Formula  System  Functional  Remark  Result
Si(100)-(2×1):H surface (initially one H per dimer atom) with HF added at a coverage of 0.8 nm⁻²  recoil ejection of H from the surface, T = 0 K, cell area A = 1.18 nm², outward recoil ⊥ surface, H bound to 1 surface Si, height −0.01 Å relative to the topmost atom  r²SCAN  this method missed its lab check on differences between elements' cohesive energies  unrelaxed removal energy of neutral H (all atoms fixed) 3.51 eV
a-HfO$_{2}$ dosed with 0.8 HBr per nm², starting from the bare surface  recoil ejection of Br from the surface, momentum imparted along the outward normal to the topmost atom, Br, held to the surface by 1 Br-Hf bond, 1.19 nm² surface cell at 0 K  HSE06 on r²SCAN geometries  not checked against measurements; a learned potential made the glass  unrelaxed removal energy of neutral Br (all atoms fixed) 4.86 eV
reconstructed amorphous Al$_{2}$O$_{3}$ with OH  recoil ejection of OH from the surface, surface-normal impulse toward the vacuum on all of OH, linked to the slab by 1 O–Al bond, its O located 0.41 Å below the uppermost atom, 1.11 nm² cell at 0 K  PBEsol on r²SCAN geometries  not checked against measurements; a learned potential made the glass  energy to remove a neutral OH fragment to infinity without any relaxation 6.48 eV
pristine Al(111) after an uptake of 14.5 Cl atoms nm⁻²  recoil ejection of Al2Cl6 from the surface, surface-normal impulse toward the vacuum on all of Al$_{2}$Cl$_{6}$, linked to the slab by 1 Al–Cl bond, its Al located 1.21 Å below the uppermost atom, 0.83 nm² cell at 0 K  PBEsol on r²SCAN geometries  the same calculation in r2SCAN missed its lab check on differences between elements' cohesive energies  energy to remove a neutral Al$_{2}$Cl$_{6}$ fragment to infinity without any relaxation 2.48 eV
pristine Mo(110) after an uptake of 7.2 H atoms nm⁻²  recoil ejection of Mo from the surface, kick along the outward normal to Mo, 10 Mo-Mo and 2 Mo-H bonds to the surface, 1.11 Å below the highest atom, 0.84 nm² cell at 0 K  RPBE on r²SCAN geometries  the same calculation in r2SCAN missed its lab check on differences between elements' cohesive energies  unrelaxed removal energy of neutral Mo (all atoms fixed) 7.31 eV
GaN(0001), with three F for every four top Ga atoms  recoil ejection of N from the surface, kick along the outward normal to the N atom, which has 4 N-Ga bonds to the surface and lies 2.34 Å below the highest atom, 1.05 nm² cell at 0 K  HSE06 on r²SCAN geometries  not checked against measurements  unrelaxed removal energy of neutral N (all atoms fixed) 8.79 eV
initially bare TiN(100), then modified (N replaced by 3 F: 1.4 per nm²)  recoil ejection of TiF2 from the surface, kick along the outward normal to the group TiF2 as a whole with ligands that it shared with its neighbours, which has 4 Ti-N and 4 F-Ti bonds to the surface and whose Ti lies 1.79 Å below the highest atom, 0.71 nm² cell at 0 K  RPBE on r²SCAN geometries  not checked against measurements  energy to remove a neutral TiF$_{2}$ fragment to infinity without any relaxation 7.50 eV
pristine Cu(111) after an uptake of 9.1 S atoms nm⁻²  recoil ejection of S from the surface, outermost S atom with 3 S-Cu bonds to the surface, recoil along the outward surface normal, 0.66 nm² cell, 0 K  r²SCAN  this method missed its lab check on differences between elements' cohesive energies  unrelaxed removal energy of neutral S (all atoms fixed) 6.08 eV